Calculated properties

## TlCdSbBr6 in P312, neutral Br interstitial, 27-atom cell, from the pure elements
PET-OMat-S (machine-learned potential) results
formation enthalpy: 0.45 eV

## cubic Ba3SrAu4 in Im-3m, Sr_Ba^{0}, 32-atom simulation cell, with respect to the elemental phases
MACE-MPA-0 (machine-learned potential) results
formation enthalpy: -0.08 eV

## tetragonal Ta2WRu9 in P4/mmm, V_Ru^{0} (site 1 of 4), 48-atom simulation cell, with respect to the elemental phases
MACE-MPA-0 (machine-learned potential) results
formation enthalpy: 2.32 eV

## monoclinic In4Ga2As3Sb3 in Pm, V_As^{0} (site 3 of 3), 24-atom simulation cell, with respect to the elemental phases
r2SCAN results
formation enthalpy: 2.67 eV

## orthorhombic FrAuSe in Cmcm, Au_i^{0}, 24-atom simulation cell, with respect to the elemental phases
r2SCAN results
formation enthalpy: 1.71 eV

## trigonal Ca6Pd2Ge in P31m, V_Pd^{0}, 27-atom simulation cell, with respect to the elemental phases
r2SCAN results
remark: doubtful: it includes the strain energy of another functional's geometry
formation enthalpy: 1.45 eV

## tetragonal ScZr2InN in P4/mmm, V_N^{0}, 30-atom simulation cell, with respect to the elemental phases
PBEsol results
formation enthalpy: 4.31 eV

## double perovskite strontium gallium tantalate in Fm-3m, V_Sr^{0}, 40-atom simulation cell, with respect to the elemental phases
vdW-DF2 results
remark: doubtful: it includes the strain energy of another functional's geometry
formation enthalpy: 8.52 eV

## rhombohedral Sc4Ru2NiGa in R-3m, V_Ga^{0}, 32-atom simulation cell, with respect to the elemental phases
LDA results
remark: doubtful: it includes the strain energy of another functional's geometry
formation enthalpy: 1.93 eV

## monoclinic sodium orthothioborate (Na3BS3) in C2/c, V_Na^{0} (site 1 of 2), 28-atom simulation cell, with respect to the elemental phases
SevenNet-l3i5 (machine-learned potential) results
formation enthalpy: 2.34 eV

## tetragonal In7P2As2Sb3 in I-4m2, As_i^{0}, 28-atom simulation cell, with respect to the elemental phases
r2SCAN results
formation enthalpy: 2.34 eV

## Ga5AlP3Sb3 in Pmm2, neutral Al-on-P antisite (site 3 of 3), 24-atom cell, from the pure elements
HSE06 results
remark: doubtful: it includes the strain energy of another functional's geometry
formation enthalpy: 3.37 eV

## monoclinic SnSi7 in P21/m, V_Si^{0} (site 6 of 7), 32-atom cell, Si-rich growth conditions
LDA results
remark: doubtful: it includes the strain energy of another functional's geometry
formation enthalpy: 2.98 eV

## cubic AgGa7 in Fm-3m, Ga_i^{0}, 32-atom cell, Ag-rich growth conditions
optPBE-vdW results
remark: doubtful: it includes the strain energy of another functional's geometry
formation enthalpy: 1.50 eV

## rhombohedral BaAuZnIn in R3m, N_i^{0}, 32-atom simulation cell, with respect to the elemental phases
HSE06 results
remark: doubtful: it includes the strain energy of another functional's geometry
formation enthalpy: -0.31 eV

## tetragonal Sr2AuAl7 in P4mm, Sr_i^{0}, 40-atom simulation cell, with respect to the elemental phases
HSE06 results
remark: doubtful: it includes the strain energy of another functional's geometry
formation enthalpy: 3.67 eV

## tetragonal CoPd5As in P4/mmm, V_Co^{0}, 28-atom simulation cell, with respect to the elemental phases
SevenNet-0 (machine-learned potential) results
formation enthalpy: 0.32 eV

## Ta6NbVC4 in P3m1, neutral V interstitial, 48-atom cell, from the pure elements
MS1 results
remark: doubtful: it includes the strain energy of another functional's geometry
formation enthalpy: 3.40 eV

## trirutile Cr2WO6, W_Cr^{0}, 36-atom simulation cell, with respect to the elemental phases
PBEsol results
remark: not the ground state
formation enthalpy: 0.63 eV

## Sc2S2BrI, V_I^{0} in a sheet, 36-atom simulation cell, with respect to the elemental phases
r²SCAN+D3(BJ) results
formation enthalpy: 2.90 eV

## orthorhombic zinc metasilicate (ZnSiO3) in Pnma, V_O^{0} (4-fold site), 40-atom simulation cell, with respect to the elemental phases
WC results
remark: doubtful: it includes the strain energy of another functional's geometry
formation enthalpy: 5.67 eV

## CaPS3, V_P^{0} in a sheet, 40-atom simulation cell, with respect to the elemental phases
r2SCAN results
formation enthalpy: 4.31 eV

## tetragonal Ba2NiO4 in I4/mmm, V_Ni^{0}, 35-atom simulation cell, with respect to the elemental phases
r²SCAN+rVV10 results
formation enthalpy: 4.49 eV

## cubic MoIr7 in Fm-3m, V_Ir^{0} (next to 10 Ir and 2 Mo), 32-atom cell, Ir-rich growth conditions
r2SCAN results
remark: doubtful
formation enthalpy: 2.39 eV

## trigonal GaAl5P6 in P31m, V_P^{0} (site 1 of 3), 36-atom simulation cell, with respect to the elemental phases
LDA results
remark: doubtful: it includes the strain energy of another functional's geometry
formation enthalpy: 3.86 eV

## Sr2Ir5Ge4 in Fmmm, neutral Ir vacancy (site 1 of 3), 33-atom cell, from the pure elements
r2SCAN results
formation enthalpy: 1.56 eV

## Ca2SnS4 in Ama2, neutral Sn-on-Ca antisite (8-fold site), 28-atom cell, from the pure elements
PET-MAD-S 1.6+D3(BJ) (machine-learned potential) results
formation enthalpy: 4.30 eV

## tetragonal TaNb14Sb in P4/mmm, V_Nb^{0} (site 5 of 5), 32-atom simulation cell, with respect to the elemental phases
r²SCAN+SOC results
remark: doubtful: it includes the strain energy of another functional's geometry
formation enthalpy: 2.69 eV

## trigonal TaW4MoN6 in P3m1, V_W^{0} (site 1 of 4), 48-atom simulation cell, with respect to the elemental phases
OFR2 results
remark: doubtful: it includes the strain energy of another functional's geometry
formation enthalpy: 1.04 eV

## In2BAs3 in P3m1, neutral As vacancy (site 1 of 6), 48-atom cell, from the pure elements
r2SCAN results
formation enthalpy: 2.14 eV

## orthorhombic ZrFe12 in Immm, V_Fe^{0} (site 3 of 3), 26-atom cell, Fe-rich growth conditions
SevenNet-l3i5 (machine-learned potential) results
formation enthalpy: 1.09 eV

## rhombohedral RuPtAl4 in R-3m, Ru_Al^{0} (4-fold site), 24-atom simulation cell, with respect to the elemental phases
r2SCAN results
formation enthalpy: 2.11 eV